Crystal  Symmetry  Functional  Remark  Result
Sc5Zr3N8  R-3m  DFT (r2SCAN)  -  strain at the best match to 4H-SiC(0001) that keeps its symmetry 3.9 %; smallest cell that fits 4H-SiC(0001) within 2% 107 Å²; strain at the best simple match to 4H-SiC(0001) that keeps its symmetry 3.9 %; strain at the best simple match to 4H-SiC(0001) 3.9 %
Au(111) deposited on Y2Si2O7(110)  -  r²SCAN+rVV10 with HSE06 band edges  -  electron barrier 3.51 eV
film of hexagonal GaN(11-20) on c-BN(110)  -  r²SCAN+rVV10 with HSE06 band edges  -  valence offset (film less substrate) 0.738 eV; conduction offset (film less substrate) -1.85 eV
film of rhombohedral Ga3PO7(11-20) on cubic SiC2N4(100)  -  r²SCAN+rVV10 with HSE06 band edges  -  valence offset (film less substrate) -2.92 eV; conduction offset (film less substrate) -3.01 eV
Pm-3n Nb3Sn(111) on Pm-3n Nb3Ge(111), fit 2  -  r²SCAN+rVV10  -  work of separation 4.91 J/m²; shortest distance across 2.60 Å; contact potential -0.258 eV
cubic C(100) covered by hcp Lu(0001)  -  r²SCAN+rVV10  -  shortest distance across 2.17 Å
C2/m ZnV2O6(001) on Fd-3m Si(111), fit 4  -  r²SCAN+rVV10  -  shortest distance across 1.65 Å
cubic BaZrO3(100) covered by bcc Nb(110)  -  r²SCAN+rVV10  this method failed a lab check: work of separation  work of separation 1.66 J/m²
Ag contact on BP(110)  -  r²SCAN with HSE06 band edges  this method failed a lab check: a barrier's change between two contacts on one III–V crystal; this method failed a lab check: a barrier's change between two nitrides or other such compounds on Si or Ge  electron barrier 1.18 eV; hole barrier 0.769 eV
Pm-3m YZn(110) on Fd-3m La2Zr2O7(110)  -  r²SCAN+rVV10 with HSE06 band edges  this method failed a lab check: a barrier's change between two metals on one substrate  electron barrier 1.24 eV; hole barrier 4.30 eV
film of tetragonal Na3PaF8(110) on monoclinic Cu2SiS3(010)  -  r²SCAN+rVV10 with HSE06 band edges  -  valence offset (film less substrate) -4.58 eV; conduction offset (film less substrate) -0.781 eV
Fm-3m Cu(110) on P3121 Te(10-10)  -  r²SCAN+rVV10 with HSE06 band edges  this method failed a lab check: a barrier's change between two metals on one substrate  electron barrier 0.0758 eV; hole barrier 0.336 eV